Simulation summary

| formula | symmetry | case | functional | remark | principal ³³S hyperfine value (smallest in size) [MHz] | principal ³³S hyperfine value (middle in size) [MHz] | principal ³³S hyperfine value (largest in size) [MHz] |
|---|---|---|---|---|---|---|---|
| alpha-quartz silicon dioxide | P3_221, no. 154 | S_O–Mg_Si complex, charge -1, spin 1/2, about C1 symmetry, nucleus: S with 1 Si at 2.08 Å and 1 Mg at 2.53 Å, part of the defect and with the most spin | DFT-HSE06 | the isotropic part lacks core polarization | -50.7 | -51.0 | 179 |